Calculations on AgCr₂O₈Pm in #119 with r²SCAN yield an ab-plane effective electron mass of 1.5 m₀ and an electron m* (∥ c) of 1.7 m₀.
Calculations on PaSnN in P4/nmm with r²SCAN yield a L* (CIELAB colour) of 78, a CIELAB a* of -1, a CIE 1976 b* coordinate of 0.00 and a CIE 1976 a,b chroma of 1.
With r2SCAN+rVV10, we obtain for BiV in #51 a 3d-projected local density of states at the Fermi level per eV per vanadium atom of 0.60, a 6s-projected local density of states at the Fermi level per eV per bismuth atom of 0.016 and a 6p-projected local density of states at the Fermi level per eV per bismuth atom of 0.23.
Calculations on SnSb3Te6 in Cm with r2SCAN+rVV10 yield an ω_p of 1.90 eV, an rms band velocity at the Fermi level of 3.84 ×10⁵ m/s, a ρ_0λ product of 56.0 ×10⁻¹⁶ Ω m², a smallest intraband plasma frequency of 1.67 eV, a maximum plasma frequency of 2.10 eV and a product of bulk resistivity and mean free path (ρ_0λ) along the optimal axis of 46.0 ×10⁻¹⁶ Ω m².
With r²SCAN, we obtain for AsSTm in #62 a L* (CIELAB colour) of 74, a CIELAB a* of 0.00, a CIE 1976 b* coordinate of 13 and a CIE 1976 a,b chroma of 13.
With r2SCAN+rVV10, we obtain for LiNO₃·3H₂O in #63 an avg. Bader charge (Li) of 0.91 e, an avg. Bader charge (N) of 0.90 e, an avg. Bader charge (H) of 0.63 e and an avg. Bader charge (O) of -0.93 e.
Calculations on Cl₇Cu₂KRb₂ in #139 with r2SCAN+U+rVV10 yield a η_Q(Cu) of 0.00, an absolute value of eQV_zz/h at the copper nucleus of 50.3 MHz and a highest Cu NQR frequency of 25.2 MHz.
With r2SCAN+U, we obtain for Cd2FeNpO6 in P-1 a VB effective density of states at 300 K of 1.2e+20 cm⁻³, a VB1–VB2 splitting in the spin channel of the VBM of 1.92 eV and a depth of the opposite-spin valence-band top below the VBM of 1.04 eV.